Q: What does HSE06 give for Zr2InN in P63/mmc (+6.75% shear strain between [0001] and [1-100])?
A: The calculated energy band gap is 0.00 eV.